GGA-PBE run on WRuCN (space group #156) finished: density of states within about 0.2 eV of the Fermi energy = 0.488 states/eV per atom